{"compound": "tetragonal TaCu2Al(110) surface", "space_group": "#123", "system": "thickness t = 4.0 Å", "method": "PET-OMat-S (machine-learned potential)", "surface energy γ [J/m2]": 1.63}
{"compound": "monoclinic Ga2SSeTe(010) surface", "space_group": "#9", "system": "thickness t = 13.7 Å", "method": "sX-LDA", "theoretical minimum direct band gap [eV]": 1.351}
{"compound": "orthorhombic Hf3RhCo2(100) surface", "space_group": "#65", "system": "thickness t = 6.7 Å", "method": "r2SCAN", "theoretical band gap Eg [eV]": 0.00}
{"compound": "orthorhombic Sc2Pt4AlSi", "space_group": "#38", "method": "optB88-vdW", "electronic DOS in a window of about ±0.2 eV centered on the Fermi energy [states/eV per atom]": 0.325}